DFT results

## N_O near the a-SiO2/a-InGaZnO4 interface, 1.3 Å deep in the a-InGaZnO4 layer measured from interface 1, bonded to 1 Ga and 2 In
HISS results
remark: one site in one model; a metastable level in HSE06; includes a wider rearrangement of the stack; not converged with the cell's size; the same calculation in HSE06 missed its lab check
(+3/+2) charge transition level above the VBM of amorphous InGaZnO4: 2.52 eV
(+2/+1) charge transition level above the VBM of amorphous InGaZnO4: 2.41 eV